DFT results

- a free-standing (100) film of 8 cation layers cut from tetragonal (P42/nmc) Hf0.5Zr0.5O2, indexed on a 3.6 × 3.6 × 5.2 Å cell, Hf and Zr in alternate planes, with 1 × (O replaced by 2 Cl) on each face per 37 Å² cell: r2SCAN+rVV10 (remark: the same calculation in HSE06 missed its lab check; the k-mesh can miss a band edge) ionisation energy (from the bulk band edge, mean of both faces) 9.00 eV
- antipolar o-HfO2 (100) film (Pbca, freestanding, 6 cation layers thick), indexed using lattice parameters 10.0, 5.2 and 5.0 Å, applied biaxial strain of -3%, nothing adsorbed: HSE06 on r2SCAN+rVV10 geometries (remark: this method missed its lab check; it may have no barrier to the lower form; only metastable; the k-mesh can miss a band edge) ionisation energy (from the bulk band edge, face with the higher vacuum level) 9.10 eV, ionisation energy (from the bulk band edge, face with the lower vacuum level) 9.04 eV